Computed values

Task: estimate the MACE-MPA-0 (machine-learned potential) result for tetragonal Sr₄Hf₂ZrNbO₁₂ (space group I4/mmm).
Answer: highest zone-center phonon frequency of the computed cell 775.8 1/cm

Q: What does PBEsol give for TiSiO4 (space group I-4)?
A: The highest zone-center phonon frequency of the computed cell is 1140 1/cm and the E_mix (ref. SiO₂ and TiO₂, both I-42d) is 5.167 meV/atom.

Task: estimate the GFN1-xTB (tight binding) result for Si7Ge (space group P-43m).
Answer: highest zone-center phonon frequency of the computed cell 438.8 1/cm and mixing energy relative to Ge and Si in the Fd-3m structure -53.80 meV/atom

Q: What does LDA give for Zn2TeS (space group P-4m2)?
A: The highest zone-center phonon frequency of the computed cell is 284.8 1/cm and the E_mix (ref. ZnTe and ZnS, both F-43m) is 64.41 meV/atom.